First-principles data

BeAgAuGeS₄ (No. 82) / PBEsol / lowest optical phonon at the zone centre (negative if imaginary): -32.34 cm⁻¹
ZnCd₂STe₂ (No. 156) / PBEsol+SOC / formation energy: -0.38 eV per atom
Ta₃CrRu₄ (No. 229) / AM05 / formation energy: -0.20 eV per atom
tetragonal SrCuO₂ / PBEsol / density of states within about 0.2 eV of the Fermi level: 0.179 states/eV per atom / mean Fermi velocity: 6.707 10⁵ m/s / Drude plasma energy (mean over directions): 4.126 eV / Drude plasma energy (in the basal plane): 5.045 eV / resistivity times mean free path, ρλ (mean over directions): 20.19 10⁻¹⁶ Ω m² / resistivity times mean free path, ρλ (in the basal plane): 13.50 10⁻¹⁶ Ω m²